Calculated properties

With rev-vdW-DF2, we obtain for MoOF* dissociation to MoF* + O* on O/Mo(110) with an initial coverage of 6.2 O atoms/nm² (1.12 nm² cell) (remark: the layer rearranges into a higher form than its reference, and a lower one may exist) a d$_{TS}$(Mo-O), breaking bond of 2.27 Å, an imaginary frequency of the transition state (magnitude, rigid slab) of 42 cm^-1, a Bader charge on the adsorbate in the transition state (net) of -0.84 e and an E$_{ZPE}$(TS) − E$_{ZPE}$(IS) of -0.02 eV.